formula  space group  system  theory  result  expt.
MgO2Zn  P-6m2  biaxial ε∥ = -2%, (0001) plane  GGA-PBEsol  lattice constant a 3.406 Å; unit-cell parameter c 4.363 Å; density 4.611 g/cm³; average nearest-neighbour interatomic distance 1.966 Å; minimum distance from O to its nearest neighbors 1.966 Å; longest O bond length in the first coordination shell 2.182 Å  -
hcp Os  -  at 6 GPa  GGA-PBEsol  lattice constant a 2.715 Å; unit-cell parameter c 4.291 Å; density 23.07 g/cm³; average nearest-neighbour interatomic distance 2.657 Å; minimum distance from Os to its nearest neighbors 2.657 Å; longest Os bond length in the first coordination shell 2.715 Å  Os (hexagonal, P63/mmc) at ambient pressure: a = 2.74 Å, density = 22.58 g/cm³ (293 K)
rocksalt CNb  Fm-3m  -  GGA-PBEsol  lattice constant a 4.450 Å; density 7.909 g/cm³; average nearest-neighbour interatomic distance 2.225 Å; minimum distance from Nb to its nearest neighbors 2.225 Å; longest Nb bond length in the first coordination shell 2.225 Å  a = 4.454 Å, density = 7.82 g/cm³ (cubic, 298 K)
AlMo3  Immm  -  r²SCAN  lattice constant a 3.169 Å; lattice parameter b 4.412 Å; unit-cell parameter c 8.790 Å; density 8.508 g/cm³; average nearest-neighbour interatomic distance 2.653 Å  AlMo3 (Pm-3n): density = 8.619 g/cm³ (X-ray)
Au2Sc  I4/mmm  -  GGA-PBEsol  lattice constant a 3.510 Å; unit-cell parameter c 8.681 Å; density 13.62 g/cm³; average nearest-neighbour interatomic distance 2.848 Å  a = 3.508, c = 8.725 Å (MoSi2 type)
C2SiZr  P63mc  -  r²SCAN  lattice constant a 3.307 Å; unit-cell parameter c 11.25 Å; density 4.466 g/cm³; average nearest-neighbour interatomic distance 1.974 Å  -
rocksalt AsSn  -  at 3 GPa  GGA-PBEsol  lattice constant a 5.641 Å; density 7.164 g/cm³; average nearest-neighbour interatomic distance 2.821 Å; minimum distance from Sn to its nearest neighbors 2.821 Å; longest Sn bond length in the first coordination shell 2.821 Å; volume change -3.680 %  AsSn (rock salt, Fm-3m) at ambient pressure: a = 5.7 Å